Computed values

Q: What does DFT (r2SCAN) give for orthorhombic Y3BS2 (Fddd, No. 70)?
A: The sunlight absorbed by an opaque piece is 64 %, the daylight through a 10 nm film is 55 %, the width of hyperbolic range is 0.00 eV and the mean interband ε2 from 800 to 2500 nm is 16.